r²SCAN predicts that the Cl_O defect in cubic Dy2O3 (remark: this charge state isn't settled) has a distance from the Cl atom to its nearest neighbour, Dy (charge 0) of 2.53 Å and a displacement of the Cl atom from the lattice site (charge 0) of 0.34 Å.

r²SCAN+rVV10 gives the reaction Ge2H6(g) → GeH3* + GeH3* (dissociative adsorption; GeH3 goes to the Ge atom and GeH3 to the Si atom) at two neighbouring rebonded atoms at a step's foot (bare Si and bare Ge) on otherwise H-saturated Si(001)(2×1) containing rebonded SB steps (4.73 nm² surface cell) (remark: not checked against measurements) an adsorption energy before reaction (negative if bound) of -0.61 eV and a reaction energy (from the separated reactants to the product, at the best site found) of -2.55 eV.

LDA predicts that polar orthorhombic (Pca21) Hf0.5Zr0.5O2 with Ca on 3.12% of the cation sites and compensating vacancies on 1.56% of the O sites ((111) film at +2% biaxial strain, one quasi-random Zr16Hf15CaO63 cell, single domain, axis 1 the long one and 3 along the polarization as counted from fluorite) (remark: not checked against measurements) has a piezoelectric constant e33 of -1.14 C/m², a piezoelectric constant e31 of -0.83 C/m², a piezoelectric constant e32 of -1.54 C/m², a piezoelectric constant e15 of -0.09 C/m² and a piezoelectric constant e24 of 0.91 C/m².

scalar-relativistic CCSD(T) gives the isolated neutral Y–Sb diatomic system (head-on approach along the lowest potential curve found, at the stated c.m. energy) (remark: not checked against measurements) a distance of closest approach (at 1 eV) of 2.130 Å, a distance of closest approach (at 3 eV) of 2.033 Å, a distance of closest approach (at 10 eV) of 1.821 Å, a distance of closest approach (at 100 eV) of 1.232 Å, a distance of closest approach (at 300 eV) of 0.951 Å and a distance of closest approach (at 1000 eV) of 0.700 Å.